Simulation summary

With transition-state theory on RPBE with r2SCAN+rVV10's prefactor, we obtain for an isolated Co adatom on Ta(110) with 25% Pd in the top layer (remark: not checked against measurements; functionals disagree on its spin; the added element's arrangement is assumed) a hopping rate per path in the easiest direction at 25 °C of 0.64 s⁻¹, a hopping rate per path in the easiest direction at 100 °C of 230 s⁻¹, a hopping rate per path in the easiest direction at 250 °C of 190000 s⁻¹ and a hopping rate per path in the easiest direction at 400 °C of 8.1e+06 s⁻¹.

Calculations on a single Ni adatom on Os(0001) with transition-state theory on PBEsol with r2SCAN+rVV10's prefactor (remark: the same calculation in r2SCAN+rVV10 missed its lab check on barriers) yield a hopping rate per path in the easiest direction at 25 °C of 4.8e+06 s⁻¹, a hopping rate per path in the easiest direction at 100 °C of 7.3e+07 s⁻¹, a hopping rate per path in the easiest direction at 250 °C of 1.6e+09 s⁻¹ and a hopping rate per path in the easiest direction at 400 °C of 9.2e+09 s⁻¹.

With transition-state theory on PBEsol with r2SCAN+rVV10's prefactor, we obtain for a single In adatom on Mg(0001) (remark: the same calculation in r2SCAN+rVV10 missed its lab check on barriers; only a scale, as the barrier is under 3 kT) a hopping rate per path in the easiest direction at 25 °C of 6e+11 s⁻¹, a hopping rate per path in the easiest direction at 100 °C of 6.3e+11 s⁻¹, a hopping rate per path in the easiest direction at 250 °C of 6.7e+11 s⁻¹ and a hopping rate per path in the easiest direction at 400 °C of 6.9e+11 s⁻¹.

With transition-state theory on RPBE with PBEsol's prefactor, we obtain for an indium adatom on palladium (111) (remark: the same calculation in r2SCAN+rVV10 missed its lab check on barriers; the slab's magnetism may be an artefact; only a scale, as the barrier is under 3 kT) a hopping rate per path in the easiest direction at 100 °C of 1.1e+11 s⁻¹, a hopping rate per path in the easiest direction at 250 °C of 2.3e+11 s⁻¹ and a hopping rate per path in the easiest direction at 400 °C of 3.4e+11 s⁻¹.

With transition-state theory on r2SCAN+rVV10, we obtain for an isolated Co adatom on Ru(0001) with 25% Ti in the top layer (remark: not checked against measurements; the added element's arrangement is assumed) a hopping rate per path in the easiest direction at 25 °C of 46 s⁻¹, a hopping rate per path in the easiest direction at 100 °C of 7200 s⁻¹, a hopping rate per path in the easiest direction at 250 °C of 2.3e+06 s⁻¹ and a hopping rate per path in the easiest direction at 400 °C of 5.5e+07 s⁻¹.

Calculations on a single Al adatom on Ir(110) with transition-state theory on r2SCAN+rVV10 with PBEsol's prefactor (remark: this method missed its lab check on barriers; the program warned about an electronic state; the slab's magnetism may be an artefact) yield a hopping rate per path in the easiest direction at 25 °C of 1.5e+07 s⁻¹, a hopping rate per path in the easiest direction at 100 °C of 1.7e+08 s⁻¹, a hopping rate per path in the easiest direction at 250 °C of 2.8e+09 s⁻¹ and a hopping rate per path in the easiest direction at 400 °C of 1.3e+10 s⁻¹.

Calculations on a single W adatom on Mo(110) with Mn in a quarter of its top layer with transition-state theory on r2SCAN+rVV10 with PBEsol's prefactor (remark: not checked against measurements; the added element's arrangement is assumed) yield a hopping rate per path in the easiest direction at 25 °C of 170 s⁻¹, a hopping rate per path in the easiest direction at 100 °C of 18000 s⁻¹, a hopping rate per path in the easiest direction at 250 °C of 3.7e+06 s⁻¹ and a hopping rate per path in the easiest direction at 400 °C of 7.1e+07 s⁻¹.

With transition-state theory on PBEsol, we obtain for an isolated Co adatom on Pt(111) covered with 0.25 ML of N (remark: not checked against measurements; the added element's arrangement is assumed; the prefactor is assumed, and may be tenfold off) a hopping rate per path in the easiest direction at 25 °C of 920000 s⁻¹, a hopping rate per path in the easiest direction at 100 °C of 2.7e+07 s⁻¹, a hopping rate per path in the easiest direction at 250 °C of 1.4e+09 s⁻¹ and a hopping rate per path in the easiest direction at 400 °C of 1.3e+10 s⁻¹.